At the DFT (r2SCAN) level, triclinic Ba3GeNb32O56 (P1) shows a formation energy per atom of -2.7 eV/atom.
At the DFT (r2SCAN) level, rhombohedral Rh2Ir7HgSn8Bi2 (R-3m) shows a formation energy per atom of -0.2 eV/atom.
At the r2SCAN+rVV10 level, rhombohedral InNb4Te4Se4 (R3m) shows a formation energy per atom of -0.8 eV/atom.
According to DFT (r2SCAN), hP12-WB2 (P63/mmc) has a formation energy per atom of -0.3 eV/atom.